elemental ruthenium (Ru) in P6_3/mmc, freestanding 2.99-nm-thick (0001)-oriented thin film, 14-atomic-layer slab, ordered O adsorption on the top side at a coverage of 7.9 × 10¹⁴ atoms/cm² | r2SCAN meta-GGA | height of O above the film's highest atom 1.16 Å | shortest distance from adsorbed O to Ru 1.98 Å
IrAl intermetallic in Pm-3m, freestanding 0.64-nm-thick (110)-oriented thin film, 3-atomic-layer slab, ordered O adsorption on the top side at a coverage of 7.9 × 10¹⁴ atoms/cm² | r2SCAN meta-GGA | height of O above the film's highest atom 0.87 Å | shortest distance from adsorbed O to Al 1.80 Å | shortest distance from adsorbed O to Ir 2.18 Å
nickel monosilicide (NiSi) in Pnma, freestanding 0.77-nm-thick (100)-oriented thin film, 12 atomic layers, Si termination top and bottom, bulk-truncated d_12(Si–Ni) = 0.87 Å, ordered O adatoms (5.4 nm⁻²) on the top face only | r2SCAN meta-GGA | height of O above the film's highest atom 0.76 Å | shortest distance from adsorbed O to Si 1.59 Å | shortest distance from adsorbed O to Ni 1.92 Å
molybdenum monophosphide (MoP) in P-6m2, freestanding 1.11-nm-thick (0001)-oriented thin film, ordered array of 5.5 oxygen adatoms per nm² on the upper face of 7 atomic layers ending in molybdenum on both sides | r2SCAN meta-GGA | height of O above the film's highest atom 1.07 Å | shortest distance from adsorbed O to Mo 2.01 Å